Computed values

We ran PBEsol+U on Ca2FeReO6 (space group P21/c) (remark: without LO-TO splitting) and found that its highest zone-center phonon is 751 cm⁻¹.
When SnZnBa2S5 (space group Cmc2_1) is calculated with r2SCAN+rVV10 (remark: without LO-TO splitting), the highest zone-center phonon is 345 cm⁻¹.